HSE06 run on B4 zinc(II) oxide, substitutional phosphorus impurity at the oxygen site, charge state -1 finished: d_P–Zn (3 nearest Zn) = 2.20 Å, P–Zn stretching force constant for the 3 nearest Zn neighbors = 10.3 eV/Å², interatomic distance r(P–Zn) to the 4th closest Zn atom = 2.22 Å, k_stretch(P–Zn) for the 4th nearest Zn = 9.1 eV/Å²